Computed values

gaseous S(OH)(OtBu)⁻, doublet, rearranged, anion of: (tert-butoxo)(hydroxo)sulfur by ωB97X-D3(BJ) => minimum S-O distance 1.570 Å